Computed values

According to DFT-r2SCAN, intermetallic LaCuIn₅ in P4/mmm, no. 123 has a Bader volume averaged over La sites of 23.1 Å^3, a Bader volume averaged over Cu sites of 16.8 Å^3 and a Bader volume averaged over In sites of 26.3 Å^3.

According to DFT-r2SCAN, Sc₂CoPtC (scandium cobalt platinum carbide) in P4/mmm, no. 123 has a Bader volume averaged over Sc sites of 10.0 Å^3, a Bader volume averaged over Co sites of 13.6 Å^3, a Bader volume averaged over Pt sites of 28.3 Å^3 and a Bader volume averaged over C sites of 12.2 Å^3.

At the DFT-r2SCAN level, Y2Cu2Se in R-3m shows a Bader volume averaged over Y sites of 16.3 Å^3, a Bader volume averaged over Cu sites of 20.0 Å^3 and a Bader volume averaged over Se sites of 33.0 Å^3.

At the DFT-r2SCAN level, intermetallic Sr₃PtAg₃ in C2/m, no. 12 shows a Bader volume averaged over Sr sites of 21.7 Å^3, a Bader volume averaged over Pt sites of 33.0 Å^3 and a Bader volume averaged over Ag sites of 34.1 Å^3.

At the r²SCAN+rVV10 level, C₆H₄BrNO₂ in P2₁/c, no. 14 shows a Bader volume averaged over C sites of 8.9 Å^3, a Bader volume averaged over H sites of 4.5 Å^3, a Bader volume averaged over O sites of 17.0 Å^3, a Bader volume averaged over N sites of 14.3 Å^3 and a Bader volume averaged over Br sites of 33.2 Å^3.

According to DFT-r2SCAN, intermetallic Au₇Zn in Fm-3m, no. 225 has a Bader volume averaged over Au sites of 17.9 Å^3 and a Bader volume averaged over Zn sites of 12.1 Å^3.

According to r²SCAN+U, NaCu₄F₈ (sodium copper fluoride) in C2/m, no. 12 has a Bader volume averaged over Na sites of 8.9 Å^3, a Bader volume averaged over Cu sites of 10.2 Å^3 and a Bader volume averaged over F sites of 15.0 Å^3.

According to DFT-r2SCAN, NaIrIn3 in Cmmm has a Bader volume averaged over Na sites of 9.6 Å^3, a Bader volume averaged over Ir sites of 25.9 Å^3 and a Bader volume averaged over In sites of 25.6 Å^3.

According to DFT-r2SCAN, Ca₄Hf₄O₁₁ (calcium hafnium oxide) in Pm, no. 6 has a Bader volume averaged over Ca sites of 12.2 Å^3, a Bader volume averaged over Hf sites of 12.8 Å^3 and a Bader volume averaged over O sites of 14.0 Å^3.

According to DFT-r2SCAN, La3Cu4Zn7 in C2/m has a Bader volume averaged over La sites of 21.9 Å^3, a Bader volume averaged over Cu sites of 17.5 Å^3 and a Bader volume averaged over Zn sites of 17.2 Å^3.

At the r²SCAN+U level, CuPdF₄ (copper palladium fluoride) in P2₁/c, no. 14 shows a Bader volume averaged over Cu sites of 10.3 Å^3, a Bader volume averaged over Pd sites of 16.1 Å^3 and a Bader volume averaged over F sites of 12.9 Å^3.

At the DFT-r2SCAN level, Cu₂GaLaO₇Sr₂ in Ima2, no. 46 shows a Bader volume averaged over Sr sites of 16.4 Å^3, a Bader volume averaged over La sites of 17.1 Å^3, a Bader volume averaged over Cu sites of 10.1 Å^3, a Bader volume averaged over Ga sites of 9.6 Å^3 and a Bader volume averaged over O sites of 13.6 Å^3.

At the DFT-r2SCAN level, Y2CuZn in P4/mmm shows a Bader volume averaged over Y sites of 17.1 Å^3, a Bader volume averaged over Cu sites of 25.6 Å^3 and a Bader volume averaged over Zn sites of 26.9 Å^3.

At the r²SCAN+rVV10 level, Rb₃TlW₂S₈ (rubidium thallium tungsten sulfide) in P-3m1, no. 164 shows a Bader volume averaged over Rb sites of 30.5 Å^3, a Bader volume averaged over Tl sites of 28.6 Å^3, a Bader volume averaged over W sites of 15.3 Å^3 and a Bader volume averaged over S sites of 36.0 Å^3.

At the r²SCAN+rVV10 level, intermetallic Ca₂AgBi in P4/mmm, no. 123 shows a Bader volume averaged over Ca sites of 15.2 Å^3, a Bader volume averaged over Ag sites of 34.6 Å^3 and a Bader volume averaged over Bi sites of 43.8 Å^3.

According to DFT-r2SCAN, intermetallic TaPd₄Cu₃ in I4/mmm, no. 139 has a Bader volume averaged over Ta sites of 12.6 Å^3, a Bader volume averaged over Pd sites of 16.0 Å^3 and a Bader volume averaged over Cu sites of 11.7 Å^3.

At the DFT-r2SCAN level, Na₄Mg₃H₁₀ (sodium magnesium hydride) in I4/mmm, no. 139 shows a Bader volume averaged over Na sites of 9.8 Å^3, a Bader volume averaged over Mg sites of 5.6 Å^3 and a Bader volume averaged over H sites of 14.2 Å^3.

According to DFT-r2SCAN, intermetallic Sc₃Pd₂Ga₄ in C2/m, no. 12 has a Bader volume averaged over Sc sites of 11.4 Å^3, a Bader volume averaged over Pd sites of 22.6 Å^3 and a Bader volume averaged over Ga sites of 19.1 Å^3.

According to DFT-r2SCAN, intermetallic CaZrPt₂ in P4/mmm, no. 123 has a Bader volume averaged over Ca sites of 13.6 Å^3, a Bader volume averaged over Zr sites of 12.6 Å^3 and a Bader volume averaged over Pt sites of 27.6 Å^3.

According to DFT-r2SCAN, EuLuCuS₃ (europium lutetium copper sulfide) in Cmcm, no. 63 has a Bader volume averaged over Eu sites of 19.7 Å^3, a Bader volume averaged over Lu sites of 13.4 Å^3, a Bader volume averaged over Cu sites of 12.6 Å^3 and a Bader volume averaged over S sites of 25.8 Å^3.

At the DFT-r2SCAN level, CrRu4Ga3 in I4/mmm shows a Bader volume averaged over Cr sites of 9.6 Å^3, a Bader volume averaged over Ru sites of 16.3 Å^3 and a Bader volume averaged over Ga sites of 10.9 Å^3.

According to DFT-r2SCAN, intermetallic Sr₂Ag₉In₃ in Cmcm, no. 63 has a Bader volume averaged over Sr sites of 19.6 Å^3, a Bader volume averaged over Ag sites of 21.9 Å^3 and a Bader volume averaged over In sites of 22.6 Å^3.

According to DFT-r2SCAN, GeRh₂SiZn₄ in P-6m2, no. 187 has a Bader volume averaged over Rh sites of 18.4 Å^3, a Bader volume averaged over Zn sites of 13.0 Å^3, a Bader volume averaged over Ge sites of 15.6 Å^3 and a Bader volume averaged over Si sites of 14.0 Å^3.

According to DFT-r2SCAN, intermetallic Ho₅Ir₃ in P4/ncc, no. 130 has a Bader volume averaged over Ho sites of 17.3 Å^3 and a Bader volume averaged over Ir sites of 32.1 Å^3.